Compound  Space group  Functional  Remark  Result
LiCaBiCl6  P-31c, no. 163  r²SCAN shifted to the HSE06 gap + SOC  -  refractive index at long wavelengths 1.94; electronic permittivity 3.77; refractive index at 589 nm 2.02; birefringence at long wavelengths 0.041; birefringence at 589 nm 0.044; Abbe number 16
Ba2ZnGeO  P21/m, no. 11  r²SCAN+rVV10 shifted to the HSE06 gap  -  refractive index at long wavelengths 3.42; electronic permittivity 11.7; refractive index at 589 nm 3.02; birefringence at long wavelengths 1.083; birefringence at 589 nm 0.102; onset of direct absorption at 1 per μm 0.76 eV
In2GeS  I-42d, no. 122  r²SCAN+rVV10 shifted to the HSE06 gap  -  refractive index at long wavelengths 3.34; electronic permittivity 11.2; refractive index at 589 nm 4.08; birefringence at long wavelengths 0.181; birefringence at 589 nm 0.409; onset of direct absorption at 1 per μm 0.79 eV
C13H14FNO7S  P21  r²SCAN+rVV10 shifted to the HSE06 gap  -  refractive index at long wavelengths 1.74; electronic permittivity 3.04; refractive index at 589 nm 1.78; birefringence at long wavelengths 0.324; birefringence at 589 nm 0.366; Abbe number 24
CsYFe2Cl8  P-1, no. 2  r²SCAN+U+rVV10 shifted to the HSE06 gap  -  refractive index at long wavelengths 1.76; electronic permittivity 3.11; refractive index at 589 nm 1.80; birefringence at long wavelengths 0.026; birefringence at 589 nm 0.031; Abbe number 33
K3Ir2H9  P63/mmc, no. 194  r²SCAN shifted to the HSE06 gap  -  refractive index at long wavelengths 1.81; electronic permittivity 3.27; refractive index at 589 nm 1.85; birefringence at long wavelengths 0.184; birefringence at 589 nm 0.206; Abbe number 24
RbNa3Ca4Br12  Im-3, no. 204  r²SCAN+rVV10 shifted to the HSE06 gap  -  refractive index at long wavelengths 1.73; electronic permittivity 2.99; refractive index at 589 nm 1.76; Abbe number 34; onset of direct absorption at 1 per μm 5.72 eV; calculated onset above band gap 0.04 eV
Sr4CoNbO8  Cmmm, no. 65  r²SCAN+U shifted to the HSE06 gap  -  refractive index at long wavelengths 2.06; electronic permittivity 4.24; refractive index at 589 nm 2.11; birefringence at long wavelengths 0.012; birefringence at 589 nm 0.016; Abbe number 26
Mg2CrV3O11  P-1, no. 2  r²SCAN+U shifted to the HSE06 gap  -  refractive index at long wavelengths 2.07; electronic permittivity 4.27; refractive index at 589 nm 2.13; birefringence at long wavelengths 0.093; birefringence at 589 nm 0.104; Abbe number 21
As2SO6  P21212, no. 18  r²SCAN+rVV10 shifted to the HSE06 gap  -  refractive index at long wavelengths 1.83; electronic permittivity 3.34; refractive index at 589 nm 1.86; birefringence at long wavelengths 0.105; birefringence at 589 nm 0.116; Abbe number 38
Bi4Mg(P2O7)4  P1, no. 1  r²SCAN shifted to the HSE06 gap  -  refractive index at long wavelengths 1.83; electronic permittivity 3.34; refractive index at 589 nm 1.82; birefringence at long wavelengths 0.061; birefringence at 589 nm 0.099; onset of direct absorption at 1 per μm 1.24 eV
CrF5  P212121, no. 19  r²SCAN+U+rVV10 shifted to the HSE06 gap  -  refractive index at long wavelengths 1.74; electronic permittivity 3.02; refractive index at 589 nm 1.79; birefringence at long wavelengths 0.107; birefringence at 589 nm 0.117; Abbe number 18
K2LiBi  Cmcm, no. 63  r²SCAN+rVV10 shifted to the HSE06 gap  -  refractive index at long wavelengths 2.70; electronic permittivity 7.29; refractive index at 589 nm 3.68; birefringence at long wavelengths 0.100; birefringence at 589 nm 0.310; onset of direct absorption at 1 per μm 1.11 eV
BaCN2  R-3m, no. 166  r²SCAN shifted to the HSE06 gap  -  refractive index at long wavelengths 1.79; electronic permittivity 3.19; refractive index at 589 nm 1.82; birefringence at long wavelengths 0.434; birefringence at 589 nm 0.475; Abbe number 30
K2CaSi4O10  P-1, no. 2  r²SCAN shifted to the HSE06 gap  -  refractive index at long wavelengths 1.52; electronic permittivity 2.32; refractive index at 589 nm 1.53; birefringence at long wavelengths 0.009; birefringence at 589 nm 0.009; Abbe number 73
K2Hg3Ge2S8  C2  r²SCAN+rVV10 shifted to the HSE06 gap  -  refractive index at long wavelengths 2.29; electronic permittivity 5.26; refractive index at 589 nm 2.42; birefringence at long wavelengths 0.269; birefringence at 589 nm 0.305; onset of direct absorption at 1 per μm 3.24 eV
Sr4GaNbO8  P21/c  r²SCAN shifted to the HSE06 gap  -  refractive index at long wavelengths 1.90; electronic permittivity 3.63; refractive index at 589 nm 1.94; birefringence at long wavelengths 0.026; birefringence at 589 nm 0.028; Abbe number 34
BaCuScTe3  P21/m, no. 11  r²SCAN+rVV10 shifted to the HSE06 gap  -  refractive index at long wavelengths 2.93; electronic permittivity 8.60; refractive index at 589 nm 3.74; birefringence at long wavelengths 0.240; birefringence at 589 nm 0.988; onset of direct absorption at 1 per μm 1.51 eV
Ag2PdBr2Cl2  Cmce, no. 64  r²SCAN+rVV10 shifted to the HSE06 gap  -  refractive index at long wavelengths 2.23; electronic permittivity 4.95; refractive index at 589 nm 2.46; birefringence at long wavelengths 0.080; birefringence at 589 nm 0.134; onset of direct absorption at 1 per μm 2.20 eV
AgTcCl5  P-1, no. 2  r²SCAN+rVV10 shifted to the HSE06 gap  -  refractive index at long wavelengths 2.18; electronic permittivity 4.75; refractive index at 589 nm 2.61; birefringence at long wavelengths 0.184; birefringence at 589 nm 0.679; onset of direct absorption at 1 per μm 2.12 eV
C10H12N2O8S2  P-1, no. 2  r²SCAN+rVV10 shifted to the HSE06 gap  -  refractive index at long wavelengths 1.67; electronic permittivity 2.77; refractive index at 589 nm 1.69; birefringence at long wavelengths 0.222; birefringence at 589 nm 0.239; Abbe number 37
Ca4ZrTi3Si4O20  P-1, no. 2  r²SCAN shifted to the HSE06 gap  -  refractive index at long wavelengths 1.91; electronic permittivity 3.64; refractive index at 589 nm 1.95; birefringence at long wavelengths 0.137; birefringence at 589 nm 0.158; Abbe number 30
Na2CdSe2  P3m1  r²SCAN+rVV10 shifted to the HSE06 gap  -  refractive index at long wavelengths 2.31; electronic permittivity 5.35; refractive index at 589 nm 2.49; birefringence at long wavelengths 0.051; birefringence at 589 nm 0.007; onset of direct absorption at 1 per μm 1.57 eV
K3H5P4O14  C2/c, no. 15  r²SCAN shifted to the HSE06 gap  -  refractive index at long wavelengths 1.52; electronic permittivity 2.30; refractive index at 589 nm 1.52; birefringence at long wavelengths 0.026; birefringence at 589 nm 0.027; Abbe number 87
Rb2LiPuBr6  P21/c, no. 14  r²SCAN+rVV10 shifted to the HSE06 gap  -  refractive index at long wavelengths 1.71; electronic permittivity 2.94; refractive index at 589 nm 1.74; birefringence at long wavelengths 0.006; birefringence at 589 nm 0.006; Abbe number 42
KCu(HSeO3)2Br  P2/c, no. 13  r²SCAN shifted to the HSE06 gap  -  refractive index at long wavelengths 1.76; electronic permittivity 3.11; refractive index at 589 nm 1.80; birefringence at long wavelengths 0.114; birefringence at 589 nm 0.130; Abbe number 33
CsAmW2O8  C2/c, no. 15  r²SCAN shifted to the HSE06 gap  -  refractive index at long wavelengths 2.02; electronic permittivity 4.08; refractive index at 589 nm 2.06; birefringence at long wavelengths 0.052; birefringence at 589 nm 0.056; Abbe number 35
K2NaIrF6  Fm-3m, no. 225  r²SCAN shifted to the HSE06 gap  -  refractive index at long wavelengths 1.50; electronic permittivity 2.26; refractive index at 589 nm 1.51; Abbe number 78; onset of direct absorption at 1 per μm 5.09 eV; calculated onset above band gap 0.45 eV
SrBiAuTe3  P21/m, no. 11  r²SCAN+rVV10 shifted to the HSE06 gap  -  refractive index at long wavelengths 3.58; electronic permittivity 12.8; refractive index at 589 nm 4.82; birefringence at long wavelengths 0.148; birefringence at 589 nm 0.815; onset of direct absorption at 1 per μm 1.62 eV
Lu2Ti4O11  C2/c, no. 15  r²SCAN shifted to the HSE06 gap  -  refractive index at long wavelengths 2.17; electronic permittivity 4.70; refractive index at 589 nm 2.23; birefringence at long wavelengths 0.119; birefringence at 589 nm 0.132; Abbe number 27
C4H16Ga2MnN4S4  C2/c, no. 15  r²SCAN+rVV10 shifted to the HSE06 gap  -  refractive index at long wavelengths 1.86; electronic permittivity 3.48; refractive index at 589 nm 1.90; birefringence at long wavelengths 0.062; birefringence at 589 nm 0.067; Abbe number 34
Cs2LiTbCl6  Fm-3m  r²SCAN+rVV10 shifted to the HSE06 gap  4f levels left out  refractive index at long wavelengths 1.72; electronic permittivity 2.97; refractive index at 589 nm 1.75; Abbe number 45; onset of direct absorption at 1 per μm 6.53 eV; calculated onset above band gap 0.16 eV